{"compound": "V4MoCr3", "space_group": "Pmmm", "system": "neutral Cr-on-Mo antisite (Cr(Mo)), calculated in a cell of 32 atoms", "method": "r2SCAN", "average nearest-neighbor outward relaxation at the defect site [Å]": -0.030, "largest host-atom relaxation distance [Å]": 0.040}
{"compound": "Zr5Pb3Te", "space_group": "P6_3/mcm", "system": "neutral Pb monovacancy (V(Pb)), calculated in a cell of 36 atoms", "method": "r2SCAN+SOC", "near-Fermi-level density of states (DOS, window half-width ≈ 0.4 eV) [states/eV per atom]": 0.585}
{"compound": "Hf2CoNi6", "system": "(001) film, about 12 Å thick (on the ordered crystal's own axes), with Pt for the outermost Ni", "method": "HSE06", "net magnetic moment μ [μB per atom]": 0.44}
{"compound": "Sc4SbTe4", "space_group": "C2/m", "method": "r2SCAN+SOC", "remark": "doubtful: it includes the strain energy of another functional's geometry", "ΔEf [eV per atom]": -1.38}